Calculated properties

compound & system & functional & remark & result \\
\hline
a free-standing (100) film of 6 cation layers cut from polar orthorhombic (Pca21) Hf0.5Zr0.5O2 & polar axis c, Hf and Zr in alternate planes, at -3% biaxial strain, bare & r²SCAN+rVV10 & not checked against measurements & interlayer spacing between cation layers 1 and 2 (numbered from the positively polarized surface) 2.723 Å; interlayer spacing between cation layers 2 and 3 (numbered from the positively polarized surface) 2.701 Å; interlayer spacing between cation layers 3 and 4 (numbered from the positively polarized surface) 2.693 Å; interlayer spacing between cation layers 4 and 5 (numbered from the positively polarized surface) 2.702 Å; interlayer spacing between cation layers 5 and 6 (numbered from the positively polarized surface) 2.735 Å \\
a free-standing (010) film of 6 cation layers cut from antipolar orthorhombic (Pbca) HfO2 & indexed on a 10.0 × 5.2 × 5.0 Å cell, with 2 H2O taken up on each face per 50 Å² cell & r²SCAN+rVV10 & not checked against measurements & cation-plane spacing d(1–2), numbered from the outermost plane, mean of top and bottom 2.570 Å; cation-plane spacing d(2–3), numbered from the outermost plane, mean of top and bottom 2.619 Å; cation-plane spacing d(3–4), numbered from the outermost plane, mean of top and bottom 2.603 Å \\
a free-standing (101) film of 8 cation layers cut from polar orthorhombic (Pca21) ZrO2 & polar axis c, with 1 H2O taken up on each face and 1 × (H⁺ taken off on the positive face and H⁺ added on the negative face) per 37 Å² cell & r²SCAN+rVV10 & not checked against measurements & interlayer spacing between cation layers 1 and 2 (numbered from the positively polarized surface) 1.662 Å; interlayer spacing between cation layers 2 and 3 (numbered from the positively polarized surface) 1.846 Å; interlayer spacing between cation layers 3 and 4 (numbered from the positively polarized surface) 1.837 Å; interlayer spacing between cation layers 4 and 5 (numbered from the positively polarized surface) 1.825 Å; interlayer spacing between cation layers 5 and 6 (numbered from the positively polarized surface) 1.811 Å; interlayer spacing between cation layers 6 and 7 (numbered from the positively polarized surface) 1.869 Å \\